monoclinic Zr3HfS6 (C2/m, No. 12) | r²SCAN | calculated E_gap 0.00 eV